Calculated properties

1. Nb2Mo3 (C2/m): RPA@r2SCAN E_f -0.08 eV per atom
2. tetragonal In5ScN6 (P-4m2, No. 115): DFT (LDA) (remark: doubtful: it includes the strain energy of another functional's geometry) E_f -0.62 eV per atom
3. tetragonal NiWTi2 (P4/mmm, No. 123): PET-OMat-S (machine-learned potential) E_f -0.21 eV per atom
4. cubic Al6Ca4O13 (I-43m, No. 217): MACE-MPA-0 (machine-learned potential) E_f -3.20 eV per atom
5. Zn4S2SeTe (Cm): DFT (LDA) E_f -0.70 eV per atom
6. rhombohedral AlGa7As7Sb (R3m, No. 160): SCAN+rVV10 (remark: doubtful: it includes the strain energy of another functional's geometry) E_f -0.34 eV per atom
7. BeCd2ZnS4 (R3m): LAK (remark: doubtful: it includes the strain energy of another functional's geometry) E_f -0.93 eV per atom
8. monoclinic Ga2AlAg3O6 (C2/m, No. 12): vdW-DF2 E_f -1.64 eV per atom
9. monoclinic Al2GaZn2 (P2/m, No. 10): hybrid DFT (HSE06) (remark: doubtful: it includes the strain energy of another functional's geometry) E_f 0.13 eV per atom
10. Ru8Ga (I4/mmm): DFT (r2SCAN) E_f 0.03 eV per atom
11. Pd5Ge (C2/m): DFT-PBEsol E_f -0.30 eV per atom
12. tetragonal InBa3O5 (I4/mcm, No. 140): rev-vdW-DF2 (remark: doubtful: it includes the strain energy of another functional's geometry) E_f -2.33 eV per atom
13. trigonal PbMg4SiO8 (P3m1, No. 156): DFT-PBEsol E_f -2.29 eV per atom
14. orthorhombic ZrSc2N3 (Immm, No. 71): r2SCAN+rVV10 E_f -2.26 eV per atom
15. monoclinic CdAsS2Br (C2/m, No. 12): PET-OMat-S+D3(BJ) (machine-learned potential) E_f -0.56 eV per atom
16. trigonal Pb3S2Te (P-3m1, No. 164): DFT-PBEsol E_f -0.48 eV per atom
17. rhombohedral Pt3Ca2Si (R-3m, No. 166): SG4 E_f -0.97 eV per atom
18. orthorhombic Cu2Ti (Cmcm, No. 63): DFT (r2SCAN) E_f -0.12 eV per atom
19. Sc4Zn3Si (R-3m): BLYP (remark: doubtful: it includes the strain energy of another functional's geometry) E_f -0.42 eV per atom
20. hexagonal LaSH (P-6m2, No. 187): DFT (LDA) E_f -1.74 eV per atom
21. monoclinic Al2Ga2N3Sb (Cm, No. 8): DFT (r2SCAN) E_f -0.40 eV per atom
22. monoclinic AsSI (C2/m, No. 12): rVV10 E_f -0.40 eV per atom
23. monoclinic Al4Se3S2 (C2/m, No. 12): MACE-MPA-0 (machine-learned potential) E_f -0.73 eV per atom
24. tetragonal In2Cu4La (I4/mmm, No. 139): vdW-DF2 E_f -0.15 eV per atom